Task: estimate the ωB97X-D3(BJ) result for gaseous GeH2(NMe2)2⁺ (doublet, cation of: bis(dimethylamino)germane).
Answer: lowest Hirshfeld spin population on one dimethylamido ligand -0.01 and highest Hirshfeld spin population on one dimethylamido ligand 0.95

Task: estimate the LAK on r2SCAN geometries result for an In atom (bonded to 5 O and 1 H; to 6 O without the defect; 2.29 Å from the defect) at an O vacancy holding one H (charge -1; as H on metal; the missing O was bonded to 2 In and 2 Zn; nearest metals Zn at 1.8 Å, In at 2.1 Å, Zn at 2.1 Å, In at 2.4 Å and Ga at 3.3 Å) in amorphous InGaZnO4 (cooled at 270 K/ps) (remark: such values missed their lab check, which had only other elements; a learned potential made the glass; it may ionize in a larger cell; metals trap two of the electrons, and in HSE06 such forms are almost never as stable as charge +1).
Answer: quadrupole coupling C_Q of ¹¹⁵In 280 MHz

Q: What does PBEsol give for the point defect V_Ti in TiAl3 (I4/mmm) (D022 structure) (remark: the same calculation in r2SCAN missed its lab check on diffusion in compounds)?
A: The effective formation energy (stoichiometric crystal at 300 °C) is 1.47 eV.

Task: estimate the binary-encounter-Bethe (BEB) theory on Hartree-Fock orbitals with an ωB97M-V threshold result for gaseous EtOH (name: ethanol) (remark: not checked against measurements).
Answer: electron energy at the peak of the ionization cross section 83 eV

Task: estimate the HSE06 on r2SCAN geometries result for an O atom (bonded to 2 Ga and 1 Zn; 3.20 Å from the defect) at interstitial H (charge -1; as a hydroxyl; nearest metals Ga at 2.4 Å, In at 2.5 Å, In at 2.6 Å, Zn at 2.7 Å and In at 3.0 Å) in amorphous oxide with a metal composition of In:Ga:Zn = 2:1:1 (remark: such values missed their lab check; a learned potential made the glass; it may ionize in a larger cell; metals trap two of the electrons, and in HSE06 such forms are almost never as stable as charge +1).
Answer: quadrupole coupling C_Q of ¹⁷O 4.89 MHz

Task: estimate the rev-vdW-DF2 result for Ir(CO)2 adsorbed on Ir(211).
Answer: net Bader charge on the adsorbate -0.12 e, work function change on adsorption (one adsorbate per 1.09 nm²) 0.43 eV and highest harmonic wavenumber of the adsorbate 1994 cm-1

Task: estimate the r²SCAN result for the point defect Ti_In in bixbyite In2O3 (charge +1, on the In site with 6 O at 2.13 to 2.23 Å, atom: In with 6 O at 2.16 to 2.28 Å, 3.4 Å from the defect).
Answer: Bader charge of In (ground state) 1.94 e and change in the Bader charge of In (from the perfect crystal) 0.00 e

Q: What does r2SCAN+rVV10//rev-vdW-DF2 give for the dissociation of adsorbed HI into adsorbed H and I on Ni/Si-terminated NiSi(111) (remark: the same calculation in rev-vdW-DF2 missed its lab check; the saddle is mainly another motion than the bond's breaking)?
A: The activation barrier from the adsorbed reactant is 0.03 eV and the energy of the transition state relative to the gas-phase reactant is -0.38 eV.

Task: estimate the scalar-relativistic r2SCAN result for an isolated system of one neutral iron atom and one neutral tellurium atom (lowest electronic state found).
Answer: highest occupied orbital energy (2.2 Å apart) -5.01 eV

Q: What does RPBE//rev-vdW-DF2 give for C adatom on the Mo(110) surface with an initial C areal density of 8.9 nm⁻² (1.12 nm² cell) (remark: the same calculation in rev-vdW-DF2 missed its lab check on clean surfaces; the surface itself rearranges; the layer rearranges into a higher form than its reference, and a lower one may exist; the layer has a lower arrangement that the search missed; may include a further rebuilding of the surface)?
A: The formation energy (against CH4(g) and H2(g)) is 1.29 eV and the change in adsorption energy from the clean surface (positive if weaker) is 0.01 eV.

Task: estimate the HSE06-D3(BJ)//r2SCAN+rVV10 result for 1,3-diisopropylimidazol-2-ylidene adsorbed on a-SiO2 slab with 4.1 surface OH per nm² (1.45 nm² cell) (remark: not checked against measurements; one patch of a glass that a learned potential made; the slab has a lower form).
Answer: molecular adsorption energy (negative if bound) -1.73 eV

Task: estimate the r2SCAN+rVV10+SOC result for Sb-for-Sn substitution in a freestanding monolayer of SnO (remark: such values missed their lab check).
Answer: transition level above valence band (-1/-2) 3.13 eV, transition level below conduction band (-1/-2) 0.27 eV, transition level relative to the vacuum level (-1/-2) -2.73 eV, transition level above valence band (+1/-1) 2.24 eV, transition level below conduction band (+1/-1) 1.17 eV and transition level relative to the vacuum level (+1/-1) -3.62 eV